Simulation summary

HISS predicts that a neutral W-on-Rh antisite (next to 4 Co, 4 Rh and 4 Ti) in TiWRh3Co3 (space group P-4m2) (32-atom cell) has a density of states N(E) averaged over approximately EF ± 0.4 eV of 0.314 states/eV per atom. LAK gives a neutral Sn-site vacancy (VSn) in ordered Sn0.125Ge0.75Si0.125 (space group R3) (32-atom cell) a density of states N(E) averaged over approximately EF ± 0.4 eV of 0.232 states/eV per atom. PBEsol predicts that the (100) surface of TaSnO3 (space group C2) (5.2 Å film) has an ionization potential of 5.62 eV. r2SCAN gives the (110) surface of Ni2CoB (space group Cmcm) (7.8 Å film) (remark: doubtful: it includes the strain energy of another functional's geometry) a surface energy per unit area of 2.57 J/m². BEEF-vdW gives a neutral Ni-on-Cu antisite defect (NiCu) in Al4CuNi3 (space group Pmmm) (32-atom cell, from the pure elements) (remark: doubtful: it includes the strain energy of another functional's geometry) a formation energy of -1.01 eV. PBEsol predicts that the (11-20) surface of ScKSeTe (space group R3m) (6.1 Å film) has an ionization potential of 4.26 eV. PET-OMAD-S (machine-learned potential) gives a neutral interstitial He atom (He_i) in RhPdSe3 (space group R-3) (30-atom cell, from the pure elements) a formation energy of 0.99 eV. HSE06 gives Cl substituting for Te (ClTe) (site 1 of 3) in Hg6SeTe5 (space group P2) (1 in 10) a calculated widest DOS gap near the Fermi level EF of 0.595 eV and a calculated energy separation between the highest filled and lowest empty states of 0.000 eV.